Calculated properties

- intermediate in the aqueous oxidation of the Si-Si bond of Si(SiH3)(OH)2-SiH3 (a cluster model of silicon) by H2O2 with NH3, 3 further explicit waters, etchant at 1 mol/L, its parts already together, multistep oxidation; at this point: adduct: B3LYP-D4/C-PCM Si–Si distance to the leaving group 2.382 angstrom
- the first intermediate in the aqueous cleavage of the Si-Si bond of Si(OSiH3)(SiH3)2-SiH3 (a cluster model of silicon under its native oxide) by OH⁻, 3 further explicit waters, etchant at 1 mol/L, associative path; at this point: adduct: B3LYP-D4/C-PCM Si–Si distance to the leaving group 2.348 angstrom
- second transition state in the aqueous oxidation of the Si-Si bond of SiH(GeH3)(SiH3)-SiH3 (a cluster model of SiGe) by HO2⁻, 3 further explicit waters, etchant at 1 mol/L, multistep oxidation; at this point: Si-O forms, Si-Si breaks and O-O breaks: B3LYP-D4/C-PCM Si–Si distance to the leaving group 2.512 angstrom, magnitude of the imaginary vibrational frequency 332 cm⁻¹, Si-O distance (forming bond) 2.638 angstrom, angle of the bond being formed to the leaving-group bond 40 deg
- the first transition state in the aqueous cleavage of the Si-Si bond of SiH(OH)-SiH2 in the ring SiH(OH)(SiH2)3 (a cluster model of amorphous silicon) by OH⁻, 3 further explicit waters, etchant at 1 mol/L, associative path; at this point: Si-O forms: B3LYP-D4/C-PCM Si–Si distance to the leaving group 2.358 angstrom, magnitude of the imaginary vibrational frequency 109 cm⁻¹, Si-O distance (forming bond) 2.357 angstrom, angle of the bond being formed to the leaving-group bond 76 deg
- bimolecular oxidative-addition reaction between W(CO)5(g) and Si2H6(g) producing W(SiH3)2(CO)5(g): ωB97X-D3(BJ) (remark: the bond is only partly broken in the product) Si···Si separation in the product (cleaved bond) 2.77 angstrom, MBO of the cleaved Si–Si bond in the product 0.34, new W–Si bond length in the product 2.62 angstrom, Mayer bond order between the newly bonded W and Si atoms in the product 0.61, Hirshfeld partial charge on W in the reaction product -0.02 e
- the intermediate in the aqueous cleavage of the Si-Si bond of SiH(SiH3)(OH)-SiH3 (a cluster model of silicon) by HF, 3 further explicit waters, etchant at 1 mol/L, associative path; at this point: adduct: B3LYP-D4/C-PCM Si–Si distance to the leaving group 2.349 angstrom, new Si–F bond length 1.944 angstrom, entering group–reaction centre–leaving group bond angle 87 deg
- the second intermediate in the aqueous cleavage of the Si-Si bond of SiH2(OH)-Si(SiH3)3 (a cluster model of silicon) by HF, 3 further explicit waters, etchant at 1 mol/L, associative path; at this point: with the bond broken and a new group on the center: B3LYP-D4/C-PCM Si–Si distance to the leaving group 4.866 angstrom, new Si–F bond length 1.628 angstrom, entering group–reaction centre–leaving group bond angle 147 deg
- the first intermediate in the aqueous oxidation of the Si-Si bond of Si(OH)-Si at a corner of a ten-atom cage cut from silicon and capped with H, as on a (111) face (a cluster model of silicon) by H2O2, 3 further explicit waters, etchant at 1 mol/L, multistep oxidation; at this point: adduct: B3LYP-D4/C-PCM Si–Si distance to the leaving group 2.369 angstrom
- first intermediate in the aqueous cleavage of the Si-Si bond of SiH2F-SiH3 (a cluster model of silicon) by F⁻, 3 further explicit waters, etchant at 1 mol/L, associative path; at this point: adduct: B3LYP-D4/C-PCM Si–Si distance to the leaving group 2.357 angstrom
- intermediate in the aqueous oxidation of the Si-Si bond of SiHF2-SiH3 (a cluster model of silicon) by H2O2, 3 further explicit waters, etchant at 1 mol/L, multistep oxidation; at this point: adduct: B3LYP-D4/C-PCM Si–Si distance to the leaving group 2.365 angstrom, new Si–O bond length 1.838 angstrom, entering group–reaction centre–leaving group bond angle 87 deg
- first transition state in the aqueous cleavage of the Si-Si bond of Si(OSiH3)(SiH3)2-SiH3 (a cluster model of silicon under its native oxide) by OH⁻, 3 further explicit waters, etchant at 1 mol/L, associative path; at this point: Si-O forms and H transfer: B3LYP-D4/C-PCM Si–Si distance to the leaving group 2.346 angstrom, magnitude of the imaginary vibrational frequency 430 cm⁻¹, Si-O distance (forming bond) 2.682 angstrom, angle of the bond being formed to the leaving-group bond 73 deg
- second transition state in the aqueous cleavage of the Si-Si bond of SiH(SiH3)F-SiH3 (a cluster model of silicon) by OH⁻, 3 further explicit waters, etchant at 1 mol/L, associative path; at this point: Si-Si breaks: B3LYP-D4/C-PCM Si–Si distance to the leaving group 3.052 angstrom, magnitude of the imaginary vibrational frequency 85 cm⁻¹
- prereaction complex for gas-phase formation of Rh(SiH3)2Cl(PF3)2 from RhCl(PF3)2 and Si2H6 by oxidative addition (OA), multiplicity = 1: ωB97X-D3(BJ) breaking Si–Si bond length 2.33 angstrom, Si–Si Mayer bond order (breaking bond) 0.89, Rh···Si separation for the shorter bond made in the reaction 2.53 angstrom, Mayer bond order of the shorter Rh-Si bond formed in the reaction 0.41, Rh–Si distance for the longer bond formed in the reaction 3.07 angstrom, bond order from Mayer analysis of the longer Rh–Si bond formed on going from reactants to products 0.13
- second intermediate in the aqueous cleavage of the Si-Si bond of SiH3-SiH3 (a cluster model of silicon) by F⁻, 3 further explicit waters, etchant at 1 mol/L, associative path; at this point: with the bond broken and a new group on the center: B3LYP-D4/C-PCM Si–Si distance to the leaving group 3.552 angstrom, new Si–F bond length 1.648 angstrom, entering group–reaction centre–leaving group bond angle 162 deg
- sixth transition state in the aqueous cleavage of the Si-Si bond of Si(NH2)3-SiH3 (a cluster model of silicon-rich nitride) by HF, 3 further explicit waters, etchant at 1 mol/L, associative path; at this point: H transfer: B3LYP-D4/C-PCM Si–Si distance to the leaving group 4.261 angstrom, magnitude of the imaginary vibrational frequency 1118 cm⁻¹
- third transition state in the aqueous cleavage of the Si-Si bond of Si(OH)3-SiH3 (a cluster model of silicon) by F⁻, 3 further explicit waters, etchant at 1 mol/L, associative path; at this point: H transfer: B3LYP-D4/C-PCM Si–Si distance to the leaving group 4.127 angstrom, magnitude of the imaginary vibrational frequency 981 cm⁻¹